{"formula": "Si(100)-(2×1) slab, one OH plus one H per dimer, every OH on the same row side", "case": "etch step (*Si)2(*SiH)Si(OH) + HCl(g) → (*Si)2(*SiH)SiCl + H2O(g) (HCl replacing OH), 1.18 nm² cell", "xc": "HSE06-D3(BJ)//r²SCAN+rVV10", "remark": "r2SCAN+rVV10 missed its lab check on barriers", "E(TS) − E(adsorbed state) [eV]": 0.58, "transition-state energy relative to the separated reactants [eV]": 0.06, "reverse barrier height referenced to the adsorbed products [eV]": 0.79}
{"formula": "2H-S2W", "case": "W-site Si", "xc": "r²SCAN+rVV10 with HSE06 band edges", "zero-phonon transition energy for hole capture by the q = -2 defect [eV]": 0.87, "reorganisation energy λ for hole capture by a centre of charge -2 [eV]": 0.04, "photoluminescence linewidth at 300 K for recombination of a valence-band hole with the defect in charge state -2 [eV]": 0.11}
{"formula": "3-atom copper cluster on oxygen-covered Ru(0001) (1/4 monolayer, hcp hollows, 2×2)", "case": "lowest heaped or upright form", "xc": "r²SCAN+rVV10", "remark": "the slab's magnetism may be an artefact", "smallest Cu-Cu separation within the cluster [angstrom]": 2.29, "shortest adsorbate–O(surface) distance [angstrom]": 2.00, "net atomic charge summed over the cluster, Bader method [e]": 0.47, "net spin magnetization of the cluster by Hirshfeld partitioning [Bohr magnetons]": 0.0, "binding energy of the cluster to the surface, relative to the free cluster in the same frozen geometry (positive if bound) [eV]": 5.31}
{"formula": "La3Os", "sg": "Pnma", "case": "r2SCAN structure, axes c < a < b", "xc": "DFT-r2SCAN", "Sharvin conductance per unit area through the (001) plane [×10¹⁵ S/m²]": 0.197, "Sharvin conductance per unit area through the (100) plane [×10¹⁵ S/m²]": 0.213, "Sharvin conductance per unit area through the (010) plane [×10¹⁵ S/m²]": 0.245, "Sharvin conductance per unit area through the (110) plane [×10¹⁵ S/m²]": 0.230, "Sharvin conductance per unit area through the (101) plane [×10¹⁵ S/m²]": 0.211, "Sharvin conductance per unit area through the (011) plane [×10¹⁵ S/m²]": 0.224}
{"formula": "dehydrated amorphous SiO2 surface exposing strained silicon atoms and bearing 1.4 free OH groups per square nanometer", "case": "Cl atom (in Cl3Hf; bonded to Hf; one of 3 alike) of the adsorbed product of the step O-H* + HfCl4 → O-HfCl3* + HCl, coverage 0.69 per nm²", "xc": "r²SCAN ΔSCF on r²SCAN+rVV10 geometries", "remark": "not checked against measurements; one small patch, and a learned potential made the glass; the surface is metastable, as it has a lower form; the product may have lower forms", "Cl 2p3/2 XPS chemical shift referenced to the Cl atom bonded to Hf in the free HfCl4 molecule [eV]": -0.77, "initial-state part of BE(Cl 2p3/2) − BE(2p3/2 of Hf-bonded Cl in HfCl4 gas) [eV]": -0.24, "Cl 2p3/2 BE shift due to final-state effects, referenced to Cl bound to Hf in HfCl4 vapor [eV]": -0.53}
{"formula": "gas-phase reaction HfI4 + Si(OCH3)(OSiH3)3 → Hf(OSi(OSiH3)3)I3 + CH3I", "case": "second reactant: a molecular model of a methoxy group; surface modeled: silica", "xc": "transition-state theory with Eckart tunneling on ωB97M-V//ωB97X-D3(BJ)", "remark": "not checked against measurements; another of the model's groups binds in the highest saddle, which may lie too low", "log10 of the reaction efficiency k/k_coll at 100 °C in the high-pressure limit": -23.7, "log10 of the reaction efficiency k/k_coll at 200 °C in the high-pressure limit": -20.3, "log10 of the reaction efficiency k/k_coll at 300 °C in the high-pressure limit": -18.0, "log10 of the reaction efficiency k/k_coll at 400 °C in the high-pressure limit": -16.3}
{"formula": "amorphous In2O3", "case": "In atom (with a share of the trapped electrons; neighbours O at 2.09, 2.14, 2.14 and 2.47 Å; nearest metal In at 3.04 Å; 4.18 Å from the defect) at interstitial H (charge -1; as a hydroxyl; nearest metals In at 2.3 Å, In at 2.6 Å, In at 2.7 Å, In at 2.8 Å and In at 3.0 Å)", "xc": "DFT-r2SCAN", "remark": "a learned potential made the glass; it may ionize in a larger cell; metals trap two of the electrons, and in HSE06 such forms are almost never as stable as charge +1; includes a lasting rearrangement of the glass", "defect-induced increase in the s-electron population of the atom's sphere": 0.11}
{"formula": "Σ5 (210)[001] symmetric tilt grain boundary in bcc Nb", "xc": "DFT-PBEsol", "remark": "not checked against measurements", "work of separation [J/m2]": 3.78}